Simulation summary

[WC] BiOI (bismuth(III) oxyiodide), free-standing 2D crystal, +0.75% in-plane biaxial strain: direction-averaged hole mass m_h (harmonic mean) = 0.499 m_0